L12 ScIr3 (Pm-3m) was studied in RPBE + Boltzmann transport (remark: the same calculation in r2SCAN missed its lab check; the mean free path is too short for Boltzmann transport to be reliable), where its electron mean free path at 295 K, as ρλ over the phonon-limited resistivity equals 2.74 nm and its current-weighted electron mean free path at 295 K equals 3.45 nm.
hexagonal Hf2PbC (P6_3/mmc) was studied in PBEsol + Boltzmann transport (remark: the same calculation in r2SCAN missed its lab check), where its electron mean free path at 295 K, as ρλ over the phonon-limited resistivity (along a) equals 8.71 nm, its electron mean free path at 295 K, as ρλ over the phonon-limited resistivity (along c) equals 8.03 nm, its current-weighted electron mean free path at 295 K (along a) equals 9.31 nm and its current-weighted electron mean free path at 295 K (along c) equals 8.71 nm.
ZrSi2 (Cmcm) was studied in PBEsol + Boltzmann transport (remark: the same calculation in r2SCAN missed its lab check), where its electron mean free path at 295 K, as ρλ over the phonon-limited resistivity (along a) equals 17.0 nm, its electron mean free path at 295 K, as ρλ over the phonon-limited resistivity (along b) equals 13.2 nm, its electron mean free path at 295 K, as ρλ over the phonon-limited resistivity (along c) equals 16.5 nm, its current-weighted electron mean free path at 295 K (along a) equals 19.0 nm, its current-weighted electron mean free path at 295 K (along b) equals 14.1 nm and its current-weighted electron mean free path at 295 K (along c) equals 18.2 nm.
Pt2Mo-type VNi2 (Immm) was studied in r2SCAN + Boltzmann transport (remark: this method missed its lab check), where its electron mean free path at 295 K, as ρλ over the phonon-limited resistivity (along a) equals 4.47 nm, its electron mean free path at 295 K, as ρλ over the phonon-limited resistivity (along b) equals 5.00 nm, its electron mean free path at 295 K, as ρλ over the phonon-limited resistivity (along c) equals 4.70 nm, its current-weighted electron mean free path at 295 K (along a) equals 6.14 nm, its current-weighted electron mean free path at 295 K (along b) equals 5.50 nm and its current-weighted electron mean free path at 295 K (along c) equals 5.51 nm.
Within PBEsol + Boltzmann transport, orthorhombic Au3In (Pmmn) (with lattice parameters ordered a < b) (remark: the same calculation in r2SCAN missed its lab check) is found to have an electron mean free path at 295 K, as ρλ over the phonon-limited resistivity (along a) of 11.2 nm, an electron mean free path at 295 K, as ρλ over the phonon-limited resistivity (along b) of 9.09 nm, an electron mean free path at 295 K, as ρλ over the phonon-limited resistivity (along c) of 10.3 nm, a current-weighted electron mean free path at 295 K (along a) of 11.8 nm, a current-weighted electron mean free path at 295 K (along b) of 9.91 nm and a current-weighted electron mean free path at 295 K (along c) of 11.0 nm.
Within PBEsol + Boltzmann transport, CaCu2Ge2 (I4/mmm) (remark: the same calculation in r2SCAN missed its lab check) is found to have an electron mean free path at 295 K, as ρλ over the phonon-limited resistivity (along a) of 11.9 nm, an electron mean free path at 295 K, as ρλ over the phonon-limited resistivity (along c) of 13.4 nm, a current-weighted electron mean free path at 295 K (along a) of 12.5 nm and a current-weighted electron mean free path at 295 K (along c) of 13.5 nm.
L12 Ni3Si was studied in PBEsol + Boltzmann transport (remark: the same calculation in r2SCAN missed its lab check), where its electron mean free path at 295 K, as ρλ over the phonon-limited resistivity equals 7.55 nm and its current-weighted electron mean free path at 295 K equals 10.9 nm.
cuprostibite (Cu2Sb) was studied in r2SCAN with spin–orbit coupling + Boltzmann transport (remark: the same calculation in r2SCAN missed its lab check), where its electron mean free path at 295 K, as ρλ over the phonon-limited resistivity (along a) equals 12.1 nm, its electron mean free path at 295 K, as ρλ over the phonon-limited resistivity (along c) equals 12.5 nm, its current-weighted electron mean free path at 295 K (along a) equals 12.6 nm and its current-weighted electron mean free path at 295 K (along c) equals 12.9 nm.
hexagonal close-packed Zn was studied in PBEsol + Boltzmann transport, where its electron mean free path at 295 K, as ρλ over the phonon-limited resistivity (along a) equals 19.8 nm, its electron mean free path at 295 K, as ρλ over the phonon-limited resistivity (along c) equals 12.7 nm, its current-weighted electron mean free path at 295 K (along a) equals 20.2 nm and its current-weighted electron mean free path at 295 K (along c) equals 14.7 nm.
hexagonal Re3N (P-6m2) was studied in r2SCAN + Boltzmann transport (remark: this method missed its lab check), where its electron mean free path at 295 K, as ρλ over the phonon-limited resistivity (along a) equals 6.22 nm, its electron mean free path at 295 K, as ρλ over the phonon-limited resistivity (along c) equals 5.76 nm, its current-weighted electron mean free path at 295 K (along a) equals 6.85 nm and its current-weighted electron mean free path at 295 K (along c) equals 6.00 nm.
cubic LiAg2Al (Fm-3m) was studied in RPBE + Boltzmann transport (remark: the same calculation in r2SCAN missed its lab check), where its electron mean free path at 295 K, as ρλ over the phonon-limited resistivity equals 17.1 nm and its current-weighted electron mean free path at 295 K equals 17.8 nm.
Within r2SCAN with spin–orbit coupling + Boltzmann transport, ScRuSi (Pnma) (remark: the same calculation in r2SCAN missed its lab check; the mean free path is too short for Boltzmann transport to be reliable) is found to have an electron mean free path at 295 K, as ρλ over the phonon-limited resistivity (along a) of 1.79 nm, an electron mean free path at 295 K, as ρλ over the phonon-limited resistivity (along b) of 2.12 nm, an electron mean free path at 295 K, as ρλ over the phonon-limited resistivity (along c) of 1.82 nm, a current-weighted electron mean free path at 295 K (along a) of 2.00 nm, a current-weighted electron mean free path at 295 K (along b) of 2.35 nm and a current-weighted electron mean free path at 295 K (along c) of 2.03 nm.
Within r2SCAN + Boltzmann transport, half-Heusler MgNiBi (remark: this method missed its lab check) is found to have an electron mean free path at 295 K, as ρλ over the phonon-limited resistivity of 11.3 nm and a current-weighted electron mean free path at 295 K of 11.8 nm.
W5Si3 (I4/mcm) was studied in r2SCAN with spin–orbit coupling + Boltzmann transport (remark: the same calculation in r2SCAN missed its lab check; the mean free path is too short for Boltzmann transport to be reliable), where its electron mean free path at 295 K, as ρλ over the phonon-limited resistivity (along a) equals 2.85 nm, its electron mean free path at 295 K, as ρλ over the phonon-limited resistivity (along c) equals 2.52 nm, its current-weighted electron mean free path at 295 K (along a) equals 3.17 nm and its current-weighted electron mean free path at 295 K (along c) equals 2.85 nm.
hexagonal NbRh3 (P6_3/mmc) was studied in PBEsol + Boltzmann transport (remark: the same calculation in r2SCAN missed its lab check), where its electron mean free path at 295 K, as ρλ over the phonon-limited resistivity (along a) equals 9.67 nm, its electron mean free path at 295 K, as ρλ over the phonon-limited resistivity (along c) equals 8.70 nm, its current-weighted electron mean free path at 295 K (along a) equals 11.9 nm and its current-weighted electron mean free path at 295 K (along c) equals 10.8 nm.
CrB-type TaB was studied in PBEsol + Boltzmann transport (remark: the same calculation in r2SCAN missed its lab check), where its electron mean free path at 295 K, as ρλ over the phonon-limited resistivity (along a) equals 17.1 nm, its electron mean free path at 295 K, as ρλ over the phonon-limited resistivity (along b) equals 16.6 nm, its electron mean free path at 295 K, as ρλ over the phonon-limited resistivity (along c) equals 17.3 nm, its current-weighted electron mean free path at 295 K (along a) equals 18.8 nm, its current-weighted electron mean free path at 295 K (along b) equals 18.1 nm and its current-weighted electron mean free path at 295 K (along c) equals 18.6 nm.
hexagonal YNi4B (P6/mmm) was studied in r2SCAN with spin–orbit coupling + Boltzmann transport (remark: the same calculation in r2SCAN missed its lab check), where its electron mean free path at 295 K, as ρλ over the phonon-limited resistivity (along a) equals 8.60 nm, its electron mean free path at 295 K, as ρλ over the phonon-limited resistivity (along c) equals 9.32 nm, its current-weighted electron mean free path at 295 K (along a) equals 9.90 nm and its current-weighted electron mean free path at 295 K (along c) equals 10.0 nm.
cubic Au2TiAl (Fm-3m) was studied in RPBE + Boltzmann transport (remark: the same calculation in r2SCAN missed its lab check; the phonons aren't converged; the lattice has imaginary phonons at 295 K in one or more functionals; the mean free path is too short for Boltzmann transport to be reliable), where its electron mean free path at 295 K, as ρλ over the phonon-limited resistivity equals 2.57 nm and its current-weighted electron mean free path at 295 K equals 2.77 nm.
rock salt SnP was studied in PBEsol + Boltzmann transport (remark: the same calculation in r2SCAN missed its lab check), where its electron mean free path at 295 K, as ρλ over the phonon-limited resistivity equals 12.9 nm and its current-weighted electron mean free path at 295 K equals 13.3 nm.
L12 VRh3 was studied in r2SCAN + Boltzmann transport (remark: this method missed its lab check), where its electron mean free path at 295 K, as ρλ over the phonon-limited resistivity equals 9.02 nm and its current-weighted electron mean free path at 295 K equals 10.5 nm.
half-Heusler MgPdSb (F-43m) was studied in RPBE + Boltzmann transport (remark: the same calculation in r2SCAN missed its lab check), where its electron mean free path at 295 K, as ρλ over the phonon-limited resistivity equals 9.69 nm and its current-weighted electron mean free path at 295 K equals 10.2 nm.
Within r2SCAN with spin–orbit coupling + Boltzmann transport, ZrNi2Si2 (I4/mmm) (remark: the same calculation in r2SCAN missed its lab check) is found to have an electron mean free path at 295 K, as ρλ over the phonon-limited resistivity (along a) of 7.35 nm, an electron mean free path at 295 K, as ρλ over the phonon-limited resistivity (along c) of 8.38 nm, a current-weighted electron mean free path at 295 K (along a) of 8.36 nm and a current-weighted electron mean free path at 295 K (along c) of 9.24 nm.
L12 HfRh3 was studied in r2SCAN + Boltzmann transport (remark: this method missed its lab check), where its electron mean free path at 295 K, as ρλ over the phonon-limited resistivity equals 6.66 nm and its current-weighted electron mean free path at 295 K equals 8.09 nm.
trigonal Ni2Ga3 (P-3m1) was studied in RPBE + Boltzmann transport (remark: the same calculation in r2SCAN missed its lab check), where its electron mean free path at 295 K, as ρλ over the phonon-limited resistivity (along a) equals 15.2 nm, its electron mean free path at 295 K, as ρλ over the phonon-limited resistivity (along c) equals 16.0 nm, its current-weighted electron mean free path at 295 K (along a) equals 16.1 nm and its current-weighted electron mean free path at 295 K (along c) equals 17.1 nm.